## hexagonal NaMo3S3 in No. 176
DFT (r2SCAN) results
E_f: -0.9 eV/atom

## monoclinic NaGe2VO6 in No. 15
r2SCAN+U results
stiffness matrix element C44: 56.5 GPa
stiffness matrix element C55: 28.2 GPa
stiffness matrix element C66: 74.7 GPa
stiffness matrix element C15: 23.4 GPa
stiffness matrix element C25: 17.5 GPa
stiffness matrix element C35: 18.7 GPa

## triclinic C20H10F10 in No. 2
r2SCAN+rVV10 results
electron effective mass along b: 2.0 m₀
electron effective mass along a direction 21° from [101]: 38 m₀

## monoclinic Ga2AtBr in No. 12
r2SCAN+rVV10 shifted to the HSE06 gap results
calculated offset of the absorption onset above the band gap: 0.28 eV
direct absorption onset at α = 10 μm⁻¹: 1.45 eV
589 nm absorption coefficient due to k-conserving transitions: 13 per μm
theoretical maximum power conversion efficiency of a 0.5 μm thick solar cell from direct absorption: 23.2 %

## orthorhombic Mg2CrO2(BO3) in No. 55
r2SCAN+U results
avg. Bader charge (Mg): 1.76 e
avg. Bader charge (Cr): 1.86 e
avg. Bader charge (B): 2.41 e
avg. Bader charge (O): -1.56 e

## orthorhombic Pu2ClF6 in No. 71
DFT (r2SCAN) results
E_f: -3.8 eV/atom

## monoclinic Ba3SrU2O9 in No. 5
r2SCAN+U results
K0: 105 GPa

## orthorhombic TiTa5Mn6 in No. 65
DFT (r2SCAN) results
Ti 3d orbital occupancy per atom: 2.9
occupied Ti 3d band center relative to the Fermi level: -1.81 eV
Ta 5d orbital occupancy per atom: 4.0
occupied Ta 5d band center relative to the Fermi level: -2.54 eV
Mn 3d orbital occupancy per atom: 6.0
occupied Mn 3d band center relative to the Fermi level: -1.57 eV

## rhombohedral Na6IrO6 in No. 148
DFT (r2SCAN) results
ab-plane effective electron mass: 7.7 m₀
electron effective mass me* along the c direction: 5.8 m₀

## tetragonal LaMnCuC in No. 129
DFT (r2SCAN) results
V/N: 16 Å3/atom

## orthorhombic Cr2MnC2 in No. 63
DFT (r2SCAN) results
magnetic moment per atom: 0.0 μB/atom

## hexagonal Mg3Ga4Ge2 in No. 189
DFT (r2SCAN) results
⟨V_Bader⟩(Mg): 7.0 Å^3
⟨V_Bader⟩(Ga): 21.1 Å^3
⟨V_Bader⟩(Ge): 31.1 Å^3

## monoclinic CaMnI4 in No. 12
r2SCAN+U+rVV10 results
Mn 3d orbital occupancy per atom: 5.3
occupied Mn 3d band center relative to the valence band maximum: -3.79 eV
I 5p orbital occupancy per atom: 5.6
occupied I 5p band center relative to the valence band maximum: -1.63 eV

## rhombohedral Bi7Sb3 in No. 160
r2SCAN+rVV10 results
Sb 5p orbital occupancy per atom: 3.2
occupied Sb 5p band center relative to the Fermi level: -2.85 eV

## monoclinic Hf2Al3Ge2 in No. 12
DFT (r2SCAN) results
ωp: 3.56 eV
vF,rms: 4.59 ×10⁵ m/s
interconnect figure of merit ρλ: 20.3 ×10⁻¹⁶ Ω m²
lowest free-carrier plasma energy: 2.83 eV
maximum Drude plasma frequency: 4.66 eV
product of resistivity and electron mean free path along the most favourable axis: 12.7 ×10⁻¹⁶ Ω m²

## orthorhombic Ba5SrIn6 in No. 71
DFT (r2SCAN) results
ρλ figure of merit along the worst transport axis: 150 ×10⁻¹⁶ Ω m²

## monoclinic AgTiF6 in No. 12
r2SCAN+rVV10 results
Ag 4d orbital occupancy per atom: 9.2
occupied Ag 4d band center relative to the valence band maximum: -2.06 eV
Ti 3d orbital occupancy per atom: 1.7
occupied Ti 3d band center relative to the valence band maximum: -3.87 eV
F 2p orbital occupancy per atom: 5.5
occupied F 2p band center relative to the valence band maximum: -2.86 eV

## monoclinic Ag5Zn6Al in No. 12
DFT (r2SCAN) results
⟨V_Bader⟩(Ag): 17.6 Å^3
⟨V_Bader⟩(Zn): 14.5 Å^3
⟨V_Bader⟩(Al): 11.6 Å^3

## triclinic Y6CrGe2S14 in No. 1
DFT (r2SCAN) results
hole effective mass mh* at 20° to the [1−11] axis: 10 m₀
mh* (16° from b): 25 m₀

## cubic RaHfS3 in No. 221
r2SCAN+rVV10 results
Hf 5d orbital occupancy per atom: 2.8
S 3p orbital occupancy per atom: 4.9
occupied S 3p band center relative to the valence band maximum: -2.32 eV

## trigonal LiPaNpO6 in No. 163
DFT (r2SCAN) results
calculated direct band gap: 2.15 eV
calculated Eg (with SOC): 1.83 eV

## tetragonal Sn2MoO6 in No. 136
hybrid DFT (HSE06) results
calculated direct band gap: 1.91 eV

## beta-RbSiH3
hybrid DFT (HSE06) results
calculated direct band gap: 3.08 eV
calculated Eg (with SOC): 2.81 eV

## orthorhombic Fr2ZrS3 in No. 63
r2SCAN+rVV10 results
Zr 4d orbital occupancy per atom: 2.7
S 3p orbital occupancy per atom: 4.9
occupied S 3p band center relative to the valence band maximum: -1.48 eV

## tetragonal Cu2Zn in No. 141
DFT (r2SCAN) results
reflectance at a wavelength of 450 nm: 44 %
reflectance at a wavelength of 550 nm: 77 %
reflectance at a wavelength of 633 nm: 92 %
reflectance at a wavelength of 650 nm: 93 %

## monoclinic RbCuAu2S2 in No. 12
r2SCAN+rVV10 results
band gap pressure coefficient: -72.5 meV/GPa
calculated volume deformation potential of the band gap aV: 1.34 eV
bulk modulus (K): 18.5 GPa

## C14H13CoNO7 in P-1
r2SCAN+rVV10 results
hull distance: 160 meV per atom
atomization energy per atom: 5.13 eV/atom
mass density: 1.88 g/cc

## tetragonal Pt9Zn2Sn in No. 123
DFT (r2SCAN) results
V/N: 15 Å3/atom

## CsKCaBr4 in I4mm
r2SCAN+rVV10 results
ab-plane effective electron mass: 0.40 m₀
electron effective mass me* along the c direction: 0.42 m₀

## tetragonal BaZn2AlSn in No. 107
DFT (r2SCAN) results
L* (CIELAB colour): 79
CIELAB a* (+ red, − green): -2
yellowness (b*): -1
chroma in the CIE L*a*b* colour space: 2

## Ba2AuGa5 in Cmcm
DFT (r2SCAN) results
imaginary part of the dielectric constant due to interband transitions at 0.5 eV: 25
imaginary part of the dielectric constant due to interband transitions at 0.75 eV: 28
imaginary part of the dielectric constant due to interband transitions at 1 eV: 24
imaginary part of the dielectric constant due to interband transitions at 1.25 eV: 19
imaginary part of the dielectric constant due to interband transitions at 1.5 eV: 23
imaginary part of the dielectric constant due to interband transitions at 2 eV: 23

## monoclinic Cs2LaPu3O12 in No. 12
DFT (r2SCAN) results
VB effective density of states at 300 K: 3.2e+20 cm⁻³
splitting between the top valence band and the next same-spin band: 0.01 eV
energy separation between the spin-up and spin-down valence-band maxima: 0.59 eV